Computed values

amorphous SiO₂ with a surface OH density of 4.1 nm⁻², band of the bend of OH bonded to Si (mixed with the motion of the slab's own bonds; the 3rd highest in wavenumber of 3 such; one mode per cell) at the reacting site before the step O-H* + Si(nPr)(OMe)3 → O-Si(OMe)3* + C3H8, supercell cross-section 1.5 nm²; r2SCAN+rVV10 (remark: one small patch, and a learned potential made the glass; less sure, as it couples to atoms that were held); weight of the assigned motion in the band 69 %